DFT results

| compound | space group | case | functional | remark | result |
|---|---|---|---|---|---|
| C6H14N4O4Te2 | No. 2 | under 0.5 GPa | rVV10 | without LO-TO splitting | maximum zone-center phonon frequency (no LO-TO splitting) 3414 cm⁻¹ |
| Fe1 Li2 Ni9 | No. 123 | - | DFT-r2SCAN | - | crystal density 7.761 g cm⁻³; average distance from each atom to its closest neighbor 2.463 Å; length of lattice vector a 3.504 Å; cell parameter along the c axis 10.42 Å; avg. NN distance at the Li site (12 neighbors) 2.471 Å |
| As1 Cu1 P1 Zr2 | No. 156 | under 7.5 GPa | DFT-r2SCAN | doubtful: the cell may not be fully relaxed | volume per atom 16.4 Å³/atom |
| Fe1 Ga1 Ir1 Pt1 | No. 216 | in the FeIrNiGa lattice | DFT-PBEsol | - | net magnetic moment μ 0.83 μ_B/atom |
| N2 Na2 Ti1 | No. 164 | in the Cu2TiN2 lattice | DFT-HSE06 | - | calculated Eg 0.62 eV |
| Hf1 Pb1 S3 | No. 148 | in the BaHfS3 lattice | HSE12 | - | calculated smallest valence-to-conduction band gap at the same k-point 2.828 eV; median of the energy distribution of optical transitions 5.022 eV |
| CS2 | Cmce | - | HSE06+D3 | - | calculated Eg 4.25 eV |
| Au1 Mg1 Y2 | No. 225 | (111) plane strained biaxially by +2% | PET-OMat-S (machine-learned potential) | - | energy difference ΔE with respect to the unstrained lattice 6.290 meV atom⁻¹; mean in-plane stress σ∥ (positive = tensile) 2.008 GPa |
| COTe | R3m | - | DFT-r2SCAN | doubtful: it includes the strain energy of another functional's geometry | heat of formation -0.15 eV/atom |
| Cd1 Hg3 Te4 | No. 31 | (001) plane strained biaxially by -1.5% | Stillinger-Weber (force field) | - | volume per atom 33.2 Å³/atom |
| C3NH5Cl | - | sheet | SCAN | doubtful | directionally averaged hole effective mass (harmonic mean) 2.818 m_0 |
| Sb1 Se2 | No. 12 | (001) plane strained biaxially by +2% | PBEsol+D3(BJ) | - | energy difference ΔE with respect to the unstrained lattice 7.061 meV atom⁻¹; mean in-plane stress σ∥ (positive = tensile) 2.288 GPa |
| Se3 Sn1 Te1 V1 | No. 8 | - | PBEsol+DMFT | - | largest long-lived d-shell local moment in the paramagnetic state 1.285 μB; maximum instantaneous local moment of a d shell 2.156 μB; quasiparticle mass enhancement 1/Z 2.121 |
| TiMo2Co | Imm2 | spins up-up-down-down | DFT (LDA) | - | net magnetic moment μ 0.00 μ_B/atom |
| Cu6 Pt1 Tl1 | No. 187 | - | DFT-r2SCAN | - | crystal density 12.11 g cm⁻³; average distance from each atom to its closest neighbor 2.585 Å; length of lattice vector a 5.348 Å; cell parameter along the c axis 4.324 Å; avg. NN distance at the Tl site (12 neighbors) 2.696 Å |
| InGa6N7 | R3m | - | PET-OMat-S (machine-learned potential) | - | arithmetic mean of the Voigt and Reuss shear moduli 94.63 GPa; Young's modulus E in the Hill approximation 235.9 GPa; stiffness matrix element C11 301.3 GPa; stiffness matrix element C12 87.79 GPa; stiffness matrix element C13 68.69 GPa; stiffness matrix element C33 343.8 GPa |
| In1 Mn1 Pd6 | No. 63 | - | DFT-PBEsol | - | N(E) within ~0.4 eV of EF 0.796 states/eV per atom; spin polarization around the Fermi energy 6.87 %; maximum atom-resolved spin moment 3.955 μB; ΔE relative to the I4mm configuration 7.779 meV atom⁻¹ |
| HfPtGe | P63mc | - | DFT-r2SCAN | - | crystal density 14.01 g cm⁻³; average distance from each atom to its closest neighbor 2.613 Å; length of lattice vector a 4.272 Å; cell parameter along the c axis 6.691 Å; minimum distance from Pt to any other atom 2.567 Å |
| As1 Cs1 Sb2 Zn4 | No. 123 | - | DFT-PBEsol | - | crystal density 5.796 g cm⁻³; average distance from each atom to its closest neighbor 2.808 Å; length of lattice vector a 4.334 Å; cell parameter along the c axis 10.87 Å; avg. NN distance at the Sb site (4 neighbors) 2.657 Å |
| K4Cd4As2BiSb | I4mm | - | DFT-PBEsol | - | volume per atom 29.4 Å³/atom |
| Cu2 S2 Sn1 Te1 | No. 44 | - | PET-OMat-S (machine-learned potential) | without LO-TO splitting | maximum zone-center phonon frequency (no LO-TO splitting) 304 cm⁻¹ |
| MnAg7 | I4/mmm | - | SevenNet-0 (machine-learned potential) | doubtful | volume per atom 17.7 Å³/atom |
| BaSrIrO4 | I4mm | - | DFT-PBEsol | - | net magnetic moment μ 0.06 μ_B/atom |
| Zn3InFeO6 | R3m | - | DFT-r2SCAN | - | net magnetic moment μ 0.45 μ_B/atom |
| CrAl | Pm-3m | - | PBEsol+DMFT | - | largest long-lived d-shell local moment in the paramagnetic state 2.738 μB; maximum instantaneous local moment of a d shell 3.167 μB |
| U2Co2Ga | P4/mbm | - | PET-OMat-S (machine-learned potential) | - | heat of formation -0.27 eV/atom |
| Br1 Cl5 Cs2 Ni1 | No. 107 | (001) plane strained biaxially by +1.2% | PET-OMat-S (machine-learned potential) | - | energy difference ΔE with respect to the unstrained lattice 0.467 meV atom⁻¹; mean in-plane stress σ∥ (positive = tensile) 0.193 GPa |
| Sc3AuGa3Ge2 | P-62m | - | SG4 | - | volume per atom 17.7 Å³/atom |
| Hf4 N4 W1 | No. 87 | (100) plane strained biaxially by +2.4% | MACE-MPA-0 (machine-learned potential) | - | energy difference ΔE with respect to the unstrained lattice 17.20 meV atom⁻¹; mean in-plane stress σ∥ (positive = tensile) 8.900 GPa |
| Re1 S3 Se1 W1 | No. 156 | - | LAK | - | N(E) within ~0.4 eV of EF 0.227 states/eV per atom; spin polarization around the Fermi energy 84.50 %; maximum atom-resolved spin moment 1.122 μB |
| Hg2 Se1 Te1 | No. 24 | - | DFT-PBEsol | - | volume per atom 31.7 Å³/atom |
| C4H6N2S2Sn | No. 59 | - | rVV10 | doubtful | directionally averaged hole effective mass (harmonic mean) 1.538 m_0 |